DFT results

Task: estimate the rev-vdW-DF2 result for CNH2/Ru(10-11).
Answer: shortest C-Ru distance (adsorbate C, surface Ru) 2.06 Å, shortest N-Ru distance (adsorbate N, surface Ru) 2.37 Å, d_C–N of the adsorbed species 1.42 Å and d_N–H of the adsorbed species 1.02 Å